Relaxed structures from a DFT study of the aqueous cleavage of the W-N bond of WO2(OH)-NHWO2OH (a cluster model of the oxidised surface of a nitride of W) by HF2⁻; 3 further explicit waters

They can include metastable forms and fragments. Learned potentials proposed many of the starting structures.

An intermediate (2 F, 10 H, 1 N, 9 O and 2 W atoms, charge -1, singlet), relaxed in B3LYP-D4 in a continuum of water:
24
pbc="F F F"
O 1.427 0.008 -1.024
W -0.267 0.204 -1.405
O -0.469 1.455 -2.589
O -1.758 -0.507 -0.258
N -0.407 1.756 0.193
W 0.219 1.375 2.246
O -0.188 2.28 3.675
O 0.917 -0.164 2.653
O 1.742 2.36 1.739
F -1.637 0.637 2.124
F -2.958 -2.575 -0.346
O -0.626 -1.307 -2.485
O -0.862 -3.808 -1.579
O 3.464 1.504 -0.061
H -1.863 -0.131 0.643
H 0.158 2.529 -0.17
H 2.426 2.039 1.074
H -2.444 -1.677 -0.327
H -1.374 2.098 0.192
H -0.638 -2.249 -2.145
H -1.652 -3.589 -1.041
H -0.182 -4.062 -0.936
H 4.147 0.935 0.325
H 2.828 0.889 -0.498

An intermediate (2 F, 10 H, 1 N, 9 O and 2 W atoms, charge -1, singlet), relaxed in B3LYP-D4 in a continuum of water:
24
pbc="F F F"
O -3.819 0.938 -0.51
W -2.131 0.555 -0.68
O -1.897 -0.521 -2.028
O -2.069 -0.888 0.667
N -0.487 1.251 0.646
W 1.533 1.303 -0.12
O 1.275 -0.043 -1.2
O 1.138 2.681 -1.101
O 1.818 -0.347 1.404
F 1.829 2.266 1.602
F 3.463 1.322 -0.179
O -1.663 2.248 -1.495
O 0.956 -2.74 -1.573
O 0.21 -2.364 1.07
H -2.354 -0.668 1.569
H -0.699 2.212 0.937
H 1.831 -0.089 2.339
H -0.49 0.694 1.503
H 1.077 -1.762 -1.556
H -0.732 2.534 -1.578
H 0.179 -2.884 -2.135
H 0.455 -2.658 0.161
H 1.216 -1.163 1.319
H -0.64 -1.878 0.937

An intermediate (2 F, 10 H, 1 N, 9 O and 2 W atoms, charge -1, singlet), relaxed in B3LYP-D4 in a continuum of water:
24
pbc="F F F"
O -3.317 1.314 -1.038
W -1.883 0.395 -0.65
O -1.671 -0.734 -1.981
O -2.799 -0.749 0.649
N -0.024 -0.685 0.368
W 1.961 -0.792 -0.358
O 1.784 0.565 -1.452
O 2.665 -0.061 1.047
O 0.77 -1.909 -2.025
F 1.808 -2.665 0.337
F 3.474 -1.587 -1.269
O -0.589 1.72 -1.155
O -1.594 1.636 1.298
O 0.971 2.238 1.884
H -2.33 -1.332 1.262
H 0.028 -0.353 1.335
H 0.655 -2.858 -1.855
H -0.339 -1.656 0.444
H -1.961 1.223 2.095
H 0.337 1.419 -1.317
H -0.649 1.878 1.514
H 1.258 3.006 1.365
H -0.147 -1.538 -2.131
H 1.592 1.526 1.633

An intermediate (2 F, 10 H, 1 N, 9 O and 2 W atoms, charge -1, singlet), relaxed in B3LYP-D4 in a continuum of water:
24
pbc="F F F"
O -1.698 -0.877 2.831
W -0.426 0.054 2.11
O 1.036 -0.691 2.664
O 0.16 0.213 -2.266
N -0.428 -1.057 0.239
W 1.252 -1.485 -1.115
O 2.189 -1.777 -2.782
O 1.739 -2.826 -0.131
O 2.248 -0.161 -0.538
F -0.271 -2.398 -2.056
F -0.724 2.257 -1.013
O -0.604 1.637 3.198
O -2.028 1.113 0.815
O 0.798 1.509 0.888
H -0.57 -0.114 -2.814
H -0.747 -1.988 0.528
H -2.546 1.746 1.339
H -0.188 1.035 -1.794
H -1.195 -0.7 -0.337
H -0.004 2.375 3.005
H -1.642 1.631 0.036
H 1.846 -2.468 -3.371
H 0.28 1.948 0.149
H 1.523 1.024 0.416

The products' complex (2 F, 10 H, 1 N, 9 O and 2 W atoms, charge -1, singlet), relaxed in B3LYP-D4 in a continuum of water:
24
pbc="F F F"
O -0.836 0.621 1.617
W 0.533 1.574 1.045
O 0.122 3.216 1.449
O 0.096 1.508 -0.827
N 2.501 2.28 0
W -1.63 -2.04 -1.534
O -1.828 -2.409 -3.218
O 0.109 -1.836 -1.358
O -1.913 -0.101 -1.544
F -1.725 -3.871 -0.893
F -3.569 -2.046 -1.034
O 1.806 1.291 2.493
O -1.609 -1.785 0.805
O 1.542 -0.466 0.417
H -0.668 0.922 -1.078
H 2.303 2.831 -0.839
H 3.065 1.48 -0.299
H 3.093 2.851 0.609
H -2.828 0.211 -1.474
H 2.534 0.654 2.44
H -2.48 -1.939 1.203
H -1.32 -0.883 1.125
H 1.685 -1.084 1.152
H 1.017 -0.98 -0.258

The reactants' complex (2 F, 10 H, 1 N, 9 O and 2 W atoms, charge -1, singlet), relaxed in B3LYP-D4 in a continuum of water:
24
pbc="F F F"
O 0.276 0.738 -3.04
W 0.808 1.798 -1.511
O -0.199 3.191 -1.274
O 2.289 2.505 -2.546
N -0.695 0.461 -0.543
W -0.338 -1.657 -0.374
O 0.003 -3.239 0.668
O -1.737 -2.168 -1.256
O 0.938 -1.676 -1.554
F -0.879 2.072 2.269
F -0.363 -0.036 3.167
O 1.102 -0.794 1.159
O -1.807 -1.218 1.386
O 1.774 1.474 -0.08
H 2.13 2.711 -3.482
H -1.573 0.563 -1.062
H -0.875 0.869 0.381
H -1.366 -0.811 2.184
H 0.672 -0.523 2.017
H 0.733 -3.216 1.308
H -0.649 1.179 2.694
H -2.232 -2.034 1.696
H 1.523 0.029 0.798
H 0.466 -0.218 -3.005
